DFT results

Within r2SCAN+D4, SiNCl in No. 59 is found to have a lowest optical phonon frequency of 95 cm⁻¹, a wavenumber of the highest vibrational mode at the Brillouin zone center with TO–LO splitting of 904 cm⁻¹ and a total width of the hyperbolic bands of 361 cm⁻¹.

Tl2P2S6 in No. 71 was studied in r2SCAN+rVV10, where its lowest optical phonon frequency equals 26 cm⁻¹, its wavenumber of the highest vibrational mode at the Brillouin zone center with TO–LO splitting equals 669 cm⁻¹ and its ν(Tl) for oscillation in unison with its own images equals 39 cm⁻¹.

Within r2SCAN+rVV10, 3R-ZrCl2 is found to have a lowest optical phonon frequency of 199 cm⁻¹ and a wavenumber of the highest vibrational mode at the Brillouin zone center with TO–LO splitting of 351 cm⁻¹.

CaMg5Sb4 in No. 119 was studied in r2SCAN+rVV10, where its lowest optical phonon frequency equals -50 cm⁻¹ and its wavenumber of the highest vibrational mode at the Brillouin zone center with TO–LO splitting equals 296 cm⁻¹.

Within r2SCAN+rVV10, K6PdTe2 in P-6 is found to have a lowest optical phonon frequency of 20 cm⁻¹ and a wavenumber of the highest vibrational mode at the Brillouin zone center with TO–LO splitting of 148 cm⁻¹.

defect chalcopyrite HgAl2S4 was studied in r2SCAN+rVV10, where its lowest optical phonon frequency equals 64 cm⁻¹, its wavenumber of the highest vibrational mode at the Brillouin zone center with TO–LO splitting equals 497 cm⁻¹ and its total width of the hyperbolic bands equals 82 cm⁻¹.

In2S3 in R-3c was studied in r2SCAN+rVV10, where its lowest optical phonon frequency equals 65 cm⁻¹ and its wavenumber of the highest vibrational mode at the Brillouin zone center with TO–LO splitting equals 348 cm⁻¹.

cubic TlI was studied in r2SCAN+rVV10, where its lowest optical phonon frequency equals 35 cm⁻¹ and its wavenumber of the highest vibrational mode at the Brillouin zone center with TO–LO splitting equals 88 cm⁻¹.

Within r²SCAN, PbHg2F6 in Immm is found to have a lowest optical phonon frequency of 60 cm⁻¹ and a width of the negative-permittivity region between 30 and 330 cm⁻¹ of 141 cm⁻¹.

AgScSe2 in No. 166 was studied in r2SCAN+rVV10, where its lowest optical phonon frequency equals 55 cm⁻¹, its wavenumber of the highest vibrational mode at the Brillouin zone center with TO–LO splitting equals 286 cm⁻¹ and its ν(Ag) for oscillation in unison with its own images equals 59 cm⁻¹.

Within r2SCAN+rVV10, ordered Cs0.5Rb0.5F in No. 225 is found to have a lowest optical phonon frequency of 103 cm⁻¹ and a width of the negative-permittivity region between 30 and 330 cm⁻¹ of 136 cm⁻¹.

Cs3BiBr6 in No. 15 was studied in r2SCAN+rVV10, where its lowest optical phonon frequency equals -12 cm⁻¹ and its maximum vibrational wavenumber equals 171 cm⁻¹.

KVBr6 in No. 15 was studied in r2SCAN+rVV10, where its lowest optical phonon frequency equals 21 cm⁻¹, its wavenumber of the highest vibrational mode at the Brillouin zone center with TO–LO splitting equals 280 cm⁻¹ and its ν(K) for oscillation in unison with its own images equals 73 cm⁻¹.

InOCl in No. 59 was studied in r2SCAN+rVV10, where its lowest optical phonon frequency equals 78 cm⁻¹, its wavenumber of the highest vibrational mode at the Brillouin zone center with TO–LO splitting equals 641 cm⁻¹ and its total width of the hyperbolic bands equals 341 cm⁻¹.

KNbB2O6 in No. 9 was studied in r2SCAN+rVV10, where its lowest optical phonon frequency equals 67 cm⁻¹, its wavenumber of the highest vibrational mode at the Brillouin zone center with TO–LO splitting equals 1507 cm⁻¹, its total width of the hyperbolic bands equals 732 cm⁻¹ and its frequency of the softest polar mode equals 68 cm⁻¹.

Within r2SCAN+rVV10, K2Se5 in No. 63 is found to have a lowest optical phonon frequency of 36 cm⁻¹, a wavenumber of the highest vibrational mode at the Brillouin zone center with TO–LO splitting of 258 cm⁻¹ and a ν(K) for oscillation in unison with its own images of 112 cm⁻¹.

Within r2SCAN+rVV10, Ba2PbI6 in No. 71 is found to have a lowest optical phonon frequency of -23 cm⁻¹ and a maximum vibrational wavenumber of 118 cm⁻¹.

Within r2SCAN+D4, rhombohedral perovskite HgTiO3 in No. 161 is found to have a lowest optical phonon frequency of 67 cm⁻¹, a wavenumber of the highest vibrational mode at the Brillouin zone center with TO–LO splitting of 774 cm⁻¹, a total width of the hyperbolic bands of 143 cm⁻¹ and a frequency of the softest polar mode of 88 cm⁻¹.

FeOCl-type ZrNI was studied in r2SCAN+rVV10, where its lowest optical phonon frequency equals 40 cm⁻¹ and its wavenumber of the highest vibrational mode at the Brillouin zone center with TO–LO splitting equals 670 cm⁻¹.

Within r2SCAN+D4, HgAsO3 in No. 162 is found to have a lowest optical phonon frequency of 30 cm⁻¹, a wavenumber of the highest vibrational mode at the Brillouin zone center with TO–LO splitting of 760 cm⁻¹, a total width of the hyperbolic bands of 298 cm⁻¹ and a frequency of the softest polar mode of 73 cm⁻¹.

Within r2SCAN+rVV10, NaGaTeS in No. 9 is found to have a lowest optical phonon frequency of 65 cm⁻¹, a wavenumber of the highest vibrational mode at the Brillouin zone center with TO–LO splitting of 362 cm⁻¹ and a ν(Na) for oscillation in unison with its own images of 132 cm⁻¹.

LaBe2N2 in No. 127 was studied in r²SCAN, where its lowest optical phonon frequency equals 114 cm⁻¹, its highest Γ-point phonon frequency without LO–TO splitting equals 1114 cm⁻¹ and its r.m.s. frequency √⟨ω²⟩ of the vibrational modes equals 579 cm⁻¹.

Within r2SCAN+rVV10, LiZnBO3 in No. 2 is found to have a lowest optical phonon frequency of 85 cm⁻¹, a wavenumber of the highest vibrational mode at the Brillouin zone center with TO–LO splitting of 1420 cm⁻¹ and a total width of the hyperbolic bands of 606 cm⁻¹.

Within r²SCAN, Ba2AuCdPb6 in No. 38 is found to have a lowest optical phonon frequency of 19 cm⁻¹, a highest Γ-point phonon frequency without LO–TO splitting of 133 cm⁻¹ and a ν(Ba) for oscillation in unison with its own images of 51 cm⁻¹.